Task: estimate the HISS result for interstitial H near the interface of Al2O3 on Si(001) (0.1 Å into the Si from interface 1, the upper (001) face of Si against Al2O3, bonded to 1 O at charge +1, bonded to 1 Si at charge -1) (remark: one site in one model; the same calculation in HSE06 missed its lab check).
Answer: thermodynamic charge-state transition energy (+1/0) from the top of the silicon valence band 0.65 eV and thermodynamic charge-state transition energy (0/-1) from the top of the silicon valence band 0.95 eV

Task: estimate the B2GP-PLYP-D3(BJ)//ωB97X-D3(BJ) result for the gas-phase dissociative electron attachment e⁻ + Hf(NHtBu)(OMe)3 → Hf(OMe)3 + NHtBu⁻ (remark: not checked against measurements).
Answer: thermochemical threshold E_th(0 K) 3.65 eV

Q: What does HSE06 ΔSCF give for a Ge atom (bonded to 2 Si at 2.39 to 2.69 Å and 2 Ge at 2.45 to 2.52 Å; 2.1 Å from the defect's centre; 6.6 Å into the Si0.5Ge0.5 from the interface) at a Ge vacancy (charge -2; 7.8 Å into the Si0.5Ge0.5 from the interface) in a stack of pseudomorphic Si0.5Ge0.5 on Si(001) (remark: atoms' shifts narrowly missed their lab check; one small model of the interface)?
A: The Ge 2p core-level shift relative to the same atom in the defect-free structure is -0.90 eV.

Q: What does HSE06 on r2SCAN geometries give for an O atom (bonded to 1 In, 1 Ga and 1 Zn; 2.68 Å from the defect) at interstitial H (charge +1; as a hydroxyl; nearest metals Zn at 2.5 Å, Ga at 2.5 Å, Zn at 2.5 Å, In at 2.7 Å and In at 2.7 Å) in amorphous In-Ga-Zn oxide (In:Ga:Zn = 2:1:2) (remark: such values missed their lab check; a learned potential made the glass; includes a lasting rearrangement of the glass)?
A: The ¹⁷O C_Q is 4.38 MHz.